hexagonal Al6TiLu [P-6m2] by r²SCAN+D3(BJ) → density of states within about 0.2 eV of the Fermi level 0.457 states/eV per atom
rhombohedral Sn4CuPd2 [R-3m], P = 4 GPa by r²SCAN+SOC → density of states within about 0.2 eV of the Fermi level 0.329 states/eV per atom